{"formula": "LaZr3N5", "sg": "C2/m", "xc": "r2SCAN", "volume [Å³ per atom]": 13.6}